Computed values

intermetallic ZnHf4In5 (#123) | PBEsol (remark: doubtful: the cell is unstable against strain in DFT) | C11: 163.3 GPa | C12: 48.44 GPa | C13: 82.75 GPa | C33: 115.4 GPa | C44: -20.81 GPa
C14N2H6SeS (P1), at 6 GPa | LDA | calculated band gap: 1.20 eV
SbGaSe2Te (#8) | LDA (remark: doubtful: it includes the strain energy of another functional's geometry) | enthalpy of formation: -0.24 eV atom⁻¹
intermetallic Mn2PbAl (#123) | PBEsol+SOC (remark: doubtful: the cells may differ in a second way, such as a distortion that only some of them made, so their differences needn't come from the stated change) | total magnetic moment per atom: 1.48 μ_B/atom
intermetallic MnCoZn2 (#139), pressure: 3 GPa | PBEsol | total magnetic moment per atom: 1.08 μ_B/atom
vanadium molybdenum manganese silicide (VMo2Mn6Si3) (#12) | r2SCAN | enthalpy of formation: -0.15 eV atom⁻¹
intermetallic Ti2CoCuAl4 (#166), (11-20) biaxial strain, ε = +0.5% | PBEsol | DOS near EF (about ±0.2 eV): 0.843 states/eV per atom | strain energy Es: 0.344 meV/atom | average in-plane stress (tensile positive): 0.783 GPa
Cd5HgS3Se3 (#156) | r2SCAN | me*: 0.10 m_e
copper zinc arsenide (CuZnAs) (#186), -4.5% (11-20) biaxial strain, out-of-plane dimension fixed | SevenNet-0 (machine-learned potential) | strain energy Es: 37.28 meV/atom | average in-plane stress (tensile positive): -7.985 GPa
WS2 (P-6m2), +1.5% biaxial strain in the (0001) plane | r2SCAN+D3(BJ) | me*: 0.42 m_e
Co3Ni3Pt2 (R3m) | PBEsol | calculated band gap: 0.00 eV
AsOF (Cc), at 4 GPa | rVV10 | cell volume per atom: 14.0 Å³/atom
ordered In0.5Al0.5P0.75Sb0.25 (#8) | HSE06 | average nearest-neighbor distance at the 4-coordinate In site: 2.634 Å
K3AsS4 (I-43m), on the lattice of Rb3AsS4 | r2SCAN+D3(BJ)-ATM | me*: 0.94 m_e
C6H4Br2O2Se (#7), pressure: 1.5 GPa | r2SCAN+D3(BJ)-ATM (remark: doubtful) | hole effective mass (harmonic mean over directions): 3.902 m_e
titanium bismuth scandium oxide (TiBi2ScO6) (#146), fixed TiBi2FeO6 cell | MACE-MPA-0 (machine-learned potential) | polycrystalline shear modulus in the Voigt-Reuss-Hill approximation: 44.64 GPa | polycrystalline Young's modulus (Hill): 116.8 GPa | C11: 209.6 GPa | C12: 114.0 GPa | C13: 56.55 GPa | C33: 112.9 GPa